r2SCAN gives Sr2ScPt4Ge3 (P-4m2) a 3d-projected electron count per Sc site in the occupied bands of 1.8, a centroid of the occupied Sc 3d PDOS (EF = 0) of -2.65 eV, a 5d-projected electron count per Pt site in the occupied bands of 9.1, a centroid of the occupied Pt 5d PDOS (EF = 0) of -3.71 eV, a 4s-projected electron count per Ge site in the occupied bands of 1.5 and a centroid of the occupied Ge 4s PDOS (EF = 0) of -9.13 eV.